{"compound": "bare wurtzite ZnO(101̄0) surface", "system": "N atom (in H3N2; bonded to 2 H and N, and to Zn of the surface) of the adsorbed product of the step N2H4 → NHNH2* + H* (N2H4 dissociates at a bond to H), coverage 0.75 × 10¹⁴ cm⁻²", "method": "r²SCAN on r²SCAN+rVV10 geometries", "remark": "the product may have lower forms", "Q_Bader of N (ground state) [e]": -0.89, "N Bader charge (core-hole state, incl. hole charge) [e]": -1.01, "adsorbate Bader electron gain in the core-hole state (overstates charge transfer)": 0.31}